r2SCAN+rVV10 predicts that BaZnS2 [Pnma] (at 300 K) has a κ_lat of 1.4 W/mK, an isotopically pure lattice thermal conductivity of 1.4 W/mK, a polycrystalline lattice thermal conductivity (100 nm grain size) of 1.2 W/mK, a thermal diffusivity α (lattice only) of 0.89 mm²/s, a C_V of 1.59 MJ/(m³ K) and a C_v-weighted anharmonic phonon linewidth as % of frequency of 4.2.

DFT-r2SCAN gives Sc5Sb4S [I4/mmm] an rms vibrational amplitude of scandium in the c direction at 298 K of 0.094 Å, an rms displacement of Sc perpendicular to c at 298 K of 0.129 Å, an rms vibrational amplitude of antimony in the c direction at 298 K of 0.083 Å, an rms displacement of Sb perpendicular to c at 298 K of 0.081 Å, an rms vibrational amplitude of sulfur in the c direction at 298 K of 0.079 Å and an rms displacement of S perpendicular to c at 298 K of 0.119 Å.